When SnVCl6 (P-31c) is calculated with r²SCAN+U+rVV10, the calculated VBM–CBM gap is 1.24 eV.